## interstitial-type H defect near the interface of an orthorhombic HfO₂(100) layer on non-crystalline SiO₂, distance to interface 1 = 1.9 Å, in a-SiO₂, CN(O) = 1 at q = +1, CN(Si) = 1 at q = -1
HSE06 results
remark: one site in one model; the H stays a proton, with its electrons on the stack's own atoms; its depth differs with its charge; this method missed its lab check
U_eff (q = 0): -3.17 eV

## interstitial Si near the interface of SiO2 on Si(001) (model 3), 0.2 Å into the amorphous SiO2 from interface 1, bonded to 2 O + 2 Si at charge +2, bonded to 1 O + 2 Si at charge 0
r2SCAN results
remark: one site in one model; the defect moves or rebonds away from this site; its depth differs with its charge; the same calculation in HSE06 missed its lab check
U_eff (q = +1): 0.80 eV

## N on Si's site near the interface of pseudomorphic Si0.75Ge0.25 on Si(001), Si₀.₇₅Ge₀.₂₅ side of interface 1, depth 2.4 Å, 4 Si first neighbours
HISS results
remark: one site in one model; the same calculation in HSE06 missed its lab check
U_eff (q = 0): 0.71 eV

## a Ga vacancy near the interface of HfO2 on GaN(0001), 0.9 Å into the GaN from interface 1, the Ga face, (0001), of GaN against HfO2, at a site bonded to 3 N + 1 O
r2SCAN results
remark: one site in one model; includes a wider rearrangement of the stack; the same calculation in HSE06 missed its lab check
U_eff (q = -1): 0.59 eV

## Si vacancy near the SiO₂ interface on both polar faces of 4H-SiC (model 3), 0.6 Å into 4H-SiC from interface 1, the Si face (0001) against SiO₂, site bonded to 3 C + 1 O
HSE06 results
remark: one site in one model; the defect moves or rebonds away from this site; includes a wider rearrangement of the stack; its rebonding leaves an atom further out short of a bond; a broken-symmetry spin state; this method missed its lab check
U_eff (q = +1): 0.52 eV
U_eff (q = 0): 0.57 eV

## interstitial O near the interface of Al2SiO5 on GaN(0001), 1.3 Å into the amorphous Al2SiO5 from interface 2, the N face, (000-1), of GaN against Al2SiO5, bonded to 2 Al + 1 Si at charge +2, bonded to 3 Al at charge -2
HISS results
remark: one site in one model; the defect moves or rebonds away from this site; the same calculation in HSE06 missed its lab check
U_eff (q = +1): 0.69 eV

## single O₂ molecule in an interstitial position in amorphous 1:2 Ga-Zn oxide, next to a void, where at charge 0 it settles as molecular O₂ in the triplet state, one O lacking metal bonds and the other forming a 2.49 Å bond to Zn
r2SCAN results
remark: a learned potential made the glass; not checked against measurements, and a related check on crystals missed; one site in one model
correlation energy U including structural relaxation: 0.09 eV

## interstitial silver near the interface between amorphous HfO₂ and the underlying amorphous InGaZn₄O₇, on the amorphous InGaZn₄O₇ side of interface 2 at 3.7 Å, 4 O neighbours in the +5 state and 3 O + 3 Zn in the +1 state
TASK results
remark: one site in one model; includes a wider rearrangement of the stack; involves a charge at which the stack's own anions bond to each other; the defect moves or rebonds away from this site; not converged with the cell's size; its depth differs with its charge
U_eff (q = +4): 0.34 eV

## vacancy on the Ge site near the interface of SiO₂ and relaxed Si₀.₂₅Ge₀.₇₅ (001), 9.0 Å from interface 2 on the Si₀.₂₅Ge₀.₇₅ side, at a site with 3 Ge and 1 Si nearest neighbours
HSE06 results
remark: one site in one model; a nearby site is lower; a lower state of another sort isn't counted; not converged with the cell's size; this method missed its lab check
U_eff (q = 0): 0.35 eV
U_eff (q = -1): 0.20 eV
U_eff (q = -2): 0.50 eV

## V_N near the SiO₂/GaN interface on the polar faces of GaN, depth 0.7 Å in GaN, interface 2 = N-polar (0001̄) GaN meeting SiO₂, 3 Ga + 1 Si nearest neighbours
r2SCAN results
remark: one site in one model; the defect moves or rebonds away from this site; the same calculation in HSE06 missed its lab check
U_eff (q = +1): 3.91 eV
U_eff (q = 0): -1.40 eV

## missing O atom near the interface of amorphous ZrO₂ with amorphous Al₂O₃, a-Al₂O₃ side, 5.2 Å from interface 1, site with 3 Al nearest neighbors
TASK results
remark: one site in one model; a nearby site is lower; a lower state of another sort isn't counted; a lower structure may be missing; the same calculation in HSE06 missed its lab check
U_eff (q = +1): -0.05 eV

## O interstitial in 1:1:4 (In:Ga:Zn) amorphous In-Ga-Zn oxide, where, in charge state 0, a peroxide bond joins an O lying 2.00 Å from Zn and 2.20 Å from In to an O lying 1.97 and 1.99 Å from two Zn atoms
HSE06 results
remark: a learned potential made the glass; not checked against measurements, and a related check on crystals missed; a single hole may be bound too weakly; one site in one model; includes a lasting rearrangement of the glass; a lower form of another sort isn't counted
correlation energy U including structural relaxation: -0.73 eV

## tungsten vacancy close to the a-HfO₂/ML-WSe₂ interface, 3.2 Å from interface 2 on the monolayer WSe₂ side, 6-fold Se-coordinated site
TASK results
remark: one site in one model; the carrier is trapped on other atoms nearby; not converged with the cell's size; a broken-symmetry spin state; the same calculation in HSE06 missed its lab check
U_eff (q = -2): 0.34 eV
U_eff (q = -3): 0.43 eV

## O interstitial in 2:3:1 (In:Ga:Zn) amorphous In-Ga-Zn oxide, site whose relaxed q = 0 state is a peroxy group, bonds in Å: first O to Ga 1.97, In 2.33 and In 2.57, second O to In 2.28 and 2.43
HISS results
remark: a learned potential made the glass; not checked against measurements, and a related check on crystals missed; a single hole may be bound too weakly; one site in one model
correlation energy U including structural relaxation: -0.25 eV

## interstitial oxygen near the interface between amorphous HfO₂ and the underlying amorphous In₃GaZn₂O₈, d = 1.0 Å from interface 1 (a-HfO₂ side), Hf_2O_1Zn_1 neighbour shell at q = +2, Hf_1In_1Zn_1 at q = -2
r2SCAN results
remark: one site in one model; the same calculation in HSE06 missed its lab check
U_eff (q = 0): 0.61 eV
U_eff (q = -1): -0.36 eV

## interstitial H near the interface of pseudomorphic In0.5Ga0.5As on InP(001), 1.1 Å into the InP from interface 1, bonded to 1 P at charge +1, bonded to 2 In at charge -1
HSE06 results
remark: one site in one model; its depth differs with its charge; this method missed its lab check
U_eff (q = 0): -0.59 eV